Computed values

CsCl-type RuAl(110) with 8.0 C atoms per nm², deposited at random and annealed, mean of 2 samples, 101 Å² surface cell by r2SCAN meta-GGA => mean Al-C bond length between added atoms and the substrate 2.13 Å, mean Ru-C bond length between added atoms and the substrate 1.96 Å
CsCl-type RhAl(110) with one adsorbed C atom per cell, 100 Å² surface cell by r2SCAN meta-GGA => mean Al-C bond length between added atoms and the substrate 1.91 Å, mean Rh-C bond length between added atoms and the substrate 2.09 Å
D022 Al3Ti(112) with one adsorbed C atom per cell, surface cell area 110 Å² by r2SCAN meta-GGA => mean Al-C bond length between added atoms and the substrate 1.96 Å, mean Ti-C bond length between added atoms and the substrate 2.17 Å
L12 Al3Li(111) with one adsorbed C atom per cell, 111 Å² surface cell by r2SCAN meta-GGA => mean Al-C bond length between added atoms and the substrate 1.91 Å, mean Li-C bond length between added atoms and the substrate 2.44 Å
θ-CuAl$_2$(001) (Al-term.) + 1 C(ads) per cell, surface cell area 144 Å² by r2SCAN meta-GGA => mean Al-C bond length between added atoms and the substrate 2.05 Å, mean Cu-C bond length between added atoms and the substrate 2.03 Å
fcc Al(111) dosed at random with C to 8.1 atoms/nm² and then annealed, 2 structures sampled and averaged, surface repeat unit of 111 Å² by r2SCAN meta-GGA => mean Al-C bond length between added atoms and the substrate 2.02 Å